DFT results

Heusler InAg$_2$Y by r2SCAN+rVV10 -> magnetization M 0.00 Bohr magnetons per atom
CuZrGe$_2$ (#129) by DFT (r2SCAN) -> volume 16.5 Å^3/atom